First-principles data

HSE06 run on Y5PtAu4 (P4/mmm) finished: electronic DOS in a window of about ±0.2 eV centered on the Fermi energy = 0.477 states/eV per atom
HSE06 run on Au5Ag2Cu (I4/mmm), (100) surface, 6.0 Å film finished: electronic DOS in a window of about ±0.2 eV centered on the Fermi energy = 0.277 states/eV per atom